DFT results

| crystal | space group | case | theory | remark | result |
|---|---|---|---|---|---|
| Nb₅W | Cmmm | neutral Nb vacancy (next to 12 Nb and 2 W), 24-atom host supercell | r2SCAN | - | N(E) within ~0.4 eV of E_F 1.148 states/eV per atom |
| Ag₂AuIn | Imm2 | - | r2SCAN | - | alloy formation enthalpy from the I4/mmm parent compounds Ag₃In and Au₃In -46.43 meV/atom |
| Ta3NbPt4Si4 | Pm | - | r2SCAN | - | enthalpy of formation -0.8 eV/atom |
| ordered SiSe₀.₅S₀.₅ | C2 | - | HISS | doubtful: it includes the strain energy of another functional's geometry | alloy formation enthalpy from the C2/m parent compounds SiS and SiSe 0.787 meV/atom |
| Ga₇As₃Sb₄ | Cm | neutral Sb-on-Ga antisite defect (site 4 of 7), 42-atom supercell, referenced to the pure elements | r2SCAN | - | defect formation energy 1.9 eV |
| barium zirconate | I4/mcm | Te substituting for Zr, substitution level 1/8 | LDA | doubtful: it includes the strain energy of another functional's geometry | substitution energy E_sub 8.1 eV |
| D022 NbPd₃ | I4/mmm | Na substituting for Pd (site 1 of 2), substitution level 1/27 | r2SCAN | - | a-axis length 3.921 Å; cell length c 7.992 Å; mean dopant–neighbour distance over the 12 closest atoms 2.821 Å; ΔV_atom/V_atom 0.616 % |
| Mo₃B₂ | P4/mbm | Ga substituting for Mo (6-fold site), substitution level 1/18 | r2SCAN+SOC | - | N(E) within ~0.4 eV of E_F 0.466 states/eV per atom |
| Ba3Sr | Cmcm | (001) surface, 10.3 Å film | r2SCAN | - | mean nearest-neighbour (NN) spacing 4.249 Å; geometric slab thickness excluding atomic radii 7.043 Å; smallest interatomic separation 4.203 Å |
| MgPb2S2Se | P3m1 | (11-20) surface, 10.1 Å film | r2SCAN+rVV10 | doubtful: it includes the strain energy of another functional's geometry | surface formation energy 0.6 J/m2 |
| AlSCl | - | neutral Al vacancy in a sheet, 36-atom host supercell | HSEsol | doubtful | ionisation energy 8.8 eV |
| BaLaBi | I4/mmm | - | PBEsol | - | lowest zone-center optical phonon frequency (negative if imaginary) 44.89 cm^-1 |